Simulation summary

* IrPt5Pd4Si5 (C2), middle pair: r²SCAN (remark: doubtful: the cells may differ in a second way, such as a distortion that only some of them made, so their differences needn't come from the stated change) interaction energy of the pair (negative for attraction) 0.061 eV
* tetragonal Rh8ReNb7 (I4/mmm), middle pair: MS0 (remark: doubtful: it includes the strain energy of another functional's geometry) interaction energy of the pair (negative for attraction) 0.204 eV
* triclinic Ga4Ba2PSe7 (P1), middle pair: GGA-PBEsol interaction energy of the pair (negative for attraction) -1.288 eV
* monoclinic Pd5Na10S9O (Cm), close pair: r²SCAN (remark: doubtful: the reference from which the result counts may be unsound) interaction energy of the pair (negative for attraction) -0.323 eV